DFT (PBEsol) predicts that PtNi₃Al₄ [Pm, monoclinic] has a mean distance from the Al site to its first shell of neighbours of 2.519 Å.
rev-vdW-DF2 predicts that Al₂Ge₂Se₂S₃ [P3m1, trigonal] (remark: doubtful: the result may have an error that comes from the set-up or the analysis) has a mean distance from the Al site to its first shell of neighbours of 2.502 Å.
DFT (PBEsol) predicts that Al₆PNAs₄ [Pmm2, orthorhombic] (remark: doubtful: the result may have an error that comes from the set-up or the analysis) has a mean distance from the Al site to its first shell of neighbours of 2.307 Å.